Calculated properties

Crystal; System; Method; Remark; Result
unsupported 6-cation-layer (001) slab cleaved from ferroelectric o-Hf₀.₅Zr₀.₅O₂ (Pca21); polar axis c, Hf and Zr in alternate planes, with 1 × (O replaced by N on the positive face and H⁺ added on the negative face) per 26 Å² cell; r2SCAN+rVV10; not checked against measurements; "mean bond distance from N to its 4 nearest-neighbor cations at the surface the polarization points toward 2.15 Å; average Bader charge on N atoms bonded to 4 cations at the positively polarized surface -1.68 e; mean bond distance from O to its 2 nearest-neighbor cations at the surface the polarization points toward 2.04 Å; average Bader charge on O atoms bonded to 2 cations at the positively polarized surface -1.28 e; mean bond distance from O to its 3 nearest-neighbor cations at the surface the polarization points toward 2.14 Å; average Bader charge on O atoms bonded to 3 cations at the positively polarized surface -1.37 e"
a free-standing (100) film of 6 cation layers cut from antipolar orthorhombic (Pbca) ZrO2; indexed on a 10.1 × 5.3 × 5.1 Å cell, with 1 × (3 O replaced by 2 N) on each face per 27 Å² cell; r2SCAN+rVV10; not checked against measurements; "mean cation–N bond length for 4-coordinate N at the surface 2.12 Å; Bader partial charge averaged over surface nitrogen atoms bridging 4 cations -1.68 e; mean cation–O bond length for 2-coordinate O at the surface 2.03 Å; Bader partial charge averaged over surface oxygen atoms bridging 2 cations -1.31 e; mean cation–O bond length for 4-coordinate O at the surface 2.20 Å; Bader partial charge averaged over surface oxygen atoms bridging 4 cations -1.38 e"
unsupported 5-cation-layer (111) slab cleaved from ferroelectric o-HfO₂ (Pca21); polar along c, 1 N_O (positive face) and 1 F_O (negative face) per 45 Å² surface cell; r2SCAN+rVV10; not checked against measurements; "mean bond length of N bound to 4 cations (inside the film) 2.13 Å; mean Bader charge of N bound to 4 cations (inside the film) -1.66 e"